{"formula": "Sc2AlSi2", "sg": "P4/mbm", "case": "Tl substituting for Al, 1 in 6", "xc": "MS-B86bl", "remark": "doubtful: it includes the strain energy of another functional's geometry", "substitution energy E_sub [eV]": 1.3}
{"formula": "Sc3CuZn3Si2", "sg": "P31m", "case": "Sn substituting for Si, 1 in 6", "xc": "r²SCAN+rVV10+SOC", "remark": "doubtful: it includes the strain energy of another functional's geometry", "substitution energy E_sub [eV]": 0.8}
{"formula": "TiRuIrSn", "sg": "#119", "case": "Zn_Sn, 1 of 8 replaced", "xc": "SevenNet-l3i5 (machine-learned potential)", "substitution energy E_sub [eV]": -0.6}
{"formula": "NbNi₅", "sg": "#216", "case": "W_Nb, 1 of 4 replaced", "xc": "optB88-vdW", "remark": "doubtful: it includes the strain energy of another functional's geometry", "substitution energy E_sub [eV]": 1.2}
{"formula": "VRuCoSi₃", "sg": "#160", "case": "Cu_Ru, 1 of 4 replaced", "xc": "PET-OMAD-S (machine-learned potential)", "substitution energy E_sub [eV]": 0.7}
{"formula": "Li₈N₂Te", "sg": "#109", "case": "As_N, 1 of 8 replaced", "xc": "r²SCAN+rVV10", "substitution energy E_sub [eV]": -0.1}
{"formula": "aluminum vanadate", "sg": "#13", "case": "Mg_Al, 1 of 4 replaced", "xc": "HSE06", "substitution energy E_sub [eV]": 2.9}
{"formula": "Cd₂Ge₂P₃As", "sg": "#5", "case": "Te_As, 1 of 4 replaced", "xc": "PBEsol", "remark": "doubtful", "substitution energy E_sub [eV]": 0.7}
{"formula": "PbCdSn₂Se₄", "sg": "#2", "case": "Al_Pb, 1 of 4 replaced", "xc": "PET-OMAD-S (machine-learned potential)", "substitution energy E_sub [eV]": -0.2}
{"formula": "HfZr₃Sn₂N₂", "sg": "#156", "case": "Na_Zr (site 1 of 3), 1 of 12 replaced", "xc": "optB88-vdW", "remark": "doubtful: it includes the strain energy of another functional's geometry", "substitution energy E_sub [eV]": 1.5}
{"formula": "Zr2TiMoC4", "sg": "R3m", "case": "Ge substituting for C (next to 3 Mo and 3 Zr), 1 in 16", "xc": "HSE06", "remark": "doubtful: the cell, or its vacuum, may be too small for this result", "substitution energy E_sub [eV]": 1.7}
{"formula": "A15 Ta₃Pt", "case": "Al_Pt, 1 of 8 replaced", "xc": "PBEsol", "substitution energy E_sub [eV]": 0.7}
{"formula": "In4HgSeTe2", "sg": "P2/m", "case": "Ga substituting for Hg, 1 in 4", "xc": "PET-OMat-S (machine-learned potential)", "substitution energy E_sub [eV]": 0.3}
{"formula": "Hf2ZrS4Se2", "case": "Nb substituting for Zr in a sheet, 1 in 4", "xc": "TM", "remark": "doubtful: it includes the strain energy of another functional's geometry", "substitution energy E_sub [eV]": 2.2}
{"formula": "Cu₂Al₂Se₃Te", "sg": "#5", "case": "Bi_Se (site 2 of 2), 1 of 12 replaced", "xc": "r²SCAN", "substitution energy E_sub [eV]": 2.7}
{"formula": "iron distannide", "sg": "#69", "case": "Be_Sn (site 1 of 2), 1 of 24 replaced", "xc": "PBEsol", "substitution energy E_sub [eV]": 1.1}
{"formula": "Sr₃TaAl₂O₉", "sg": "#164", "case": "Zn_Al, 1 of 6 replaced", "xc": "r²SCAN+rVV10", "substitution energy E_sub [eV]": 6.8}
{"formula": "ordered Mg₀.₅Zn₀.₅O", "sg": "Pmma", "case": "substitutional B on the Zn site (site 1 of 2), substitution level 1/8", "xc": "HSE06", "remark": "doubtful: it includes the strain energy of another functional's geometry", "substitution energy E_sub [eV]": 2.8}
{"formula": "SrHOI", "sg": "#186", "case": "Te_I, 1 of 8 replaced", "xc": "r²SCAN", "substitution energy E_sub [eV]": 2.3}
{"formula": "Pb₅CdSe₃Te₃", "sg": "#156", "case": "Sb_Te (site 3 of 3), 1 of 12 replaced", "xc": "LDA", "remark": "doubtful: it includes the strain energy of another functional's geometry", "substitution energy E_sub [eV]": 1.2}
{"formula": "HfNiSi₂", "sg": "#129", "case": "Fe_Ni, 1 of 8 replaced", "xc": "HSE06", "substitution energy E_sub [eV]": 1.2}
{"formula": "PdNi4Cu3", "sg": "P2/c", "case": "Zn substituting for Cu (site 1 of 2), 1 in 12", "xc": "PBEsol", "substitution energy E_sub [eV]": -0.7}
{"formula": "Ca₂Y₃S₆", "sg": "#12", "case": "N_S (site 2 of 2), 1 of 18 replaced", "xc": "LDA", "remark": "doubtful: it includes the strain energy of another functional's geometry", "substitution energy E_sub [eV]": 1.4}
{"formula": "LiNbO2", "sg": "P63/mmc", "case": "Sb substituting for Nb, 1 in 8", "xc": "LDA", "remark": "doubtful: it includes the strain energy of another functional's geometry", "substitution energy E_sub [eV]": 6.0}
{"formula": "Pd₂ZnIn", "sg": "#123", "case": "Hg_In, 1 of 8 replaced", "xc": "r²SCAN", "substitution energy E_sub [eV]": 0.6}
{"formula": "monoclinic nickel tungstate", "case": "Bi_Ni, 1 of 4 replaced", "xc": "optPBE-vdW", "remark": "not the ground state; doubtful: it includes the strain energy of another functional's geometry", "substitution energy E_sub [eV]": 0.2}
{"formula": "HfZr₂PtAu₂Al₃", "sg": "#38", "case": "Ni_Au, 1 of 8 replaced", "xc": "PBEsol", "substitution energy E_sub [eV]": 0.3}
{"formula": "ordered In₀.₆Al₀.₄P", "sg": "#12", "case": "Cd_Al, 1 of 6 replaced", "xc": "HSE06", "remark": "doubtful: it includes the strain energy of another functional's geometry", "substitution energy E_sub [eV]": 1.2}
{"formula": "CdHg₂Se₂Te", "sg": "#8", "case": "Br_Te, 1 of 6 replaced", "xc": "r²SCAN+D3(BJ)", "remark": "doubtful", "substitution energy E_sub [eV]": -0.3}
{"formula": "Fe₅Al₆", "sg": "#12", "case": "Ni_Fe (8-fold site), 1 of 15 replaced", "xc": "vdW-DF2", "substitution energy E_sub [eV]": -0.8}
{"formula": "auricupride (AuCu₃)", "case": "Re_Au, 1 of 8 replaced", "xc": "PET-OMat-S (machine-learned potential)", "substitution energy E_sub [eV]": 2.2}
{"formula": "SrCaGe", "sg": "#157", "case": "La_Sr, 1 of 9 replaced", "xc": "BEEF-vdW", "remark": "doubtful: it includes the strain energy of another functional's geometry", "substitution energy E_sub [eV]": 0.2}